DFT results

Q: What does DFT-PBEsol give for orthorhombic Au₂In₂Bi (Cmc2₁)?
A: The volume is 23.0 Å³ per atom.

Q: What does DFT-r2SCAN give for tetragonal CaIr₄Zn₈ (I4/mmm)?
A: The density of states within about 0.4 eV of the Fermi level is 0.350 states/eV per atom.

Q: What does DFT-HSE06 give for the neutral C self-interstitial in orthorhombic V₄C₃ (Cmmm) (28-site supercell)?
A: The density of states within about 0.4 eV of the Fermi level is 0.385 states/eV per atom.

Q: What does PET-MAD-S 1.6 (machine-learned potential) give for YIrGe (Pnma)?
A: The energy of formation is -1.03 eV per atom.